At the PBE0-D3(BJ) on r2SCAN+rVV10 geometries level, one Kr atom in 7 at.% F-doped silica glass (SiOF) modeled as Si36F8O68 (lowest-energy site in one cell, centered 3.35 Å from the nearest atom of the pristine glass, shortest contact Kr–F 3.39 Å) (remark: not checked against measurements; the glass is a bond-switching model) shows a solution energy E_sol (gas-phase reference, negative = bound) of -0.30 eV.
According to LAK on r2SCAN geometries, an In atom (bonded to 5 O at 2.08 to 2.27 Å) in amorphous In-Zn-O with In:Zn = 1:3 (pristine, quenched model 4) (remark: such values missed their lab check, which had only other elements; a learned potential made the glass) has a ¹¹⁵In C_Q of -76 MHz.
According to RPBE//rev-vdW-DF2, the hydrogenation of hfac* by CH3CH2OH* to hfacH* and CH3CH2O* on Ir(111) (Hhfac: hexafluoroacetylacetone (enol), hfac: hexafluoroacetylacetonate) (remark: not checked against measurements) has a reaction energy E_rxn, non-interacting separate adsorbates of 0.21 eV.
At the r2SCAN-D4//ωB97X-D3(BJ) level, Cl⁻ formation from gaseous C2F3Cl by electron-induced ion-pair dissociation, leaving C2F3⁺ (parent molecule: chlorotrifluoroethylene) (remark: not checked against measurements; a ground state's spin is unsure) shows a thermodynamic energy threshold E_thr at 0 K of 10.19 eV.
At the ωB97M-V//ωB97X-D3(BJ) level, the gas-phase dissociative ionization e⁻ + MoCl5(SMe2) → MoCl4(SMe2) + Cl⁺ + 2 e⁻ (remark: not checked against measurements) shows a thermodynamic energy threshold E_thr at 0 K of 14.52 eV.
At the B2GP-PLYP-D3(BJ)//ωB97X-D3(BJ) level, the gas-phase ion-pair formation e⁻ + AsH2(NEt2) → AsH(NEt2)⁺ + H⁻ + e⁻ (remark: not checked against measurements) shows a thermodynamic energy threshold E_thr at 0 K of 8.69 eV.
At the G0W0@r2SCAN + r2SCAN relaxation energies level, a tungsten interstitial (W(i)) in ordered Hf0.5Zr0.5O2 (#65) (remark: a lower state may be missing; spin-orbit coupling matters here, and is left out; less sure for a partly filled d or f shell; the carriers may be the host's own; a charge may not be stable; the host's gap may be too narrow; not converged with the cell's size; not checked against measurements) shows a (2-/4-) thermodynamic transition level above the valence band edge of 5.15 eV.
At the RPBE level, O interstitial at a prismatic ⟨a⟩ edge dislocation in Co (#194) (dislocation with 1/3⟨11-20⟩ Burgers vector on the (1-100) slip plane, line sense along [0001], supercell length 8.2 Å per defect along the line) shows a distance between O and its closest neighboring atom in the bulk of 1.93 Å, a Löwdin partial charge of O in bulk material of -0.89 e and a m_Hirshfeld(O) in the bulk of 0.18 μB.
According to optB88-vdW//rev-vdW-DF2, the surface reaction SiBr3Cl(ads) → SiBr3(ads) + Cl(ads) on C49-TiSi2(021) with Si termination (lattice parameters a < c < b) (remark: the same calculation in rev-vdW-DF2 missed its lab check) has a transition-state energy relative to the adsorbed reactant of 0.56 eV and a transition-state energy relative to the gas-phase reactant of 0.01 eV.
According to optB88-vdW//rev-vdW-DF2, CH2CHCCH on Mo(110) (remark: the same calculation in rev-vdW-DF2 missed its lab check on binding energies) has a harmonic ΔG_ads at 200 °C, 10 Pa of -3.21 eV, a harmonic ΔG_ads at 300 °C, 10 Pa of -2.91 eV and a harmonic ΔG_ads at 400 °C, 10 Pa of -2.60 eV.
At the LAK on r2SCAN geometries level, a Zn atom (bonded to 4 O; 3.86 Å from the defect) at an O vacancy holding one H (charge +1; as H on metal; the missing O was bonded to 3 In and 1 Zn; nearest metals In at 1.9 Å, Zn at 2.0 Å, In at 2.5 Å, In at 3.1 Å and Zn at 3.5 Å) in amorphous mixed oxide of indium, gallium and zinc in the atomic proportions 4:2:3 (remark: such values missed their lab check; a learned potential made the glass) shows an electric quadrupole interaction constant C_Q(⁶⁷Zn) of 35.1 MHz.
At the hybrid DFT (HSE06) level, a substitutional silver impurity at the germanium site (AgGe) in rutile GeO2 (#136) (lowest-energy configuration for each charge state) (remark: not checked against measurements) shows a relaxation volume (charge state +1, electron reservoir at the VBM) of 5.1 Å^3, a relaxation volume in charge state +1 with the Fermi level at the conduction band minimum of 13.5 Å^3, a formation energy shift per percent of tensile biaxial (001) strain, q = +1, at EF = EV of -64 meV/% and a dE^f/dε under [100] uniaxial tension, charge state +1, EF = EV of -18 meV/%.
At the DFT (r2SCAN) level, a nitrogen interstitial (N(i)) in B4 OZn (net magnetization 0 μB (q = +3), 1 μB (q = +2)) (remark: the same atoms are lower as another defect; a lower electronic state was found; one charge is never the lowest (negative U); one charge would lose its carrier to a band; from an extrapolated curve; such barriers missed their lab check, and real ones can be far lower) shows a classical electron trapping barrier from configuration-coordinate potential energy curves, defect charge +3 before capture of 0.01 eV, a Marcus-theory energy barrier to electron capture, initial charge +3 of 0.02 eV and an Eb (Marcus), hole capture, q = +2 of 0.38 eV.
At the ωB97M-V//ωB97X-D3(BJ) level, the gas-phase dissociation Hf(EtCp)(NMe2)⁺ (rearranged) → Hf(NMe2) + EtCp⁺ (remark: not checked against measurements; a ground state's spin is unsure) shows a dissociation energy at 0 K of 6.89 eV.
At the PBE0-D3(BJ)//ωB97X-D3(BJ) level, the gas-phase reaction HfI4 + HOSiH2OSiH2OH → Hf(OSiH2OSiH2OH)I3 + HI (second reactant: a molecular model of a pair of neighbouring silanols; surface modeled: silica) (remark: not checked against measurements; the new group bends back onto the metal, which a surface may not allow) shows a ΔH_rxn at 298 K of -58.2 kJ mol⁻¹.
At the r2SCAN+rVV10 level, a free-standing (101) film of 7 cation layers cut from polar orthorhombic (Pca21) ZrO2 (polar axis c, bare) (remark: not checked against measurements; it may have no barrier to the lower form; only metastable; the k-mesh can miss a band edge) shows an ionization potential E_vac − E_VBM at the positively polarized surface of 5.13 eV, an IE of the P⁻ face of 6.55 eV, a χ (P⁺ surface) of 2.32 eV, an EA of the negatively polarized surface of 3.74 eV and a calculated energy gap (counting any surface states) of 2.81 eV.